Computed values

- α-cristobalite SiO2(101) with 4.9 single silanols per nm², etch step (*CH2)(*O)2SiF + HF(g) → (*CH2)(*O)SiF2 + *OH (HF breaking the Si-O back bond; CH2 in place of one of the site's O neighbours), 1.63 nm² cell: r2SCAN+rVV10 zero-point contribution to the activation barrier measured from the adsorbed reactant -0.05 eV, zero-point energy correction to the TS energy with respect to the isolated reactants 0.03 eV, zero-point contribution to the adsorption energy of the reactant 0.08 eV, change in zero-point energy from the separated reactants to the product 0.11 eV
- (2×1)-reconstructed Si(100) surface with each dimer atom capped by a single F, etch step (*Si)2(*SiF)SiF + HF(g) → (*Si)(*SiF)SiF2 + *SiH (HF breaking the Si-Si back bond; doped with P; P in place of a subsurface Si, two bonds from the site), in-plane cell area of 1.18 nm²: r2SCAN+rVV10 (remark: a state is metallic, and so sensitive to the k-mesh) zero-point contribution to the activation barrier measured from the adsorbed reactant -0.11 eV, zero-point energy correction to the TS energy with respect to the isolated reactants -0.06 eV, zero-point contribution to the adsorption energy of the reactant 0.05 eV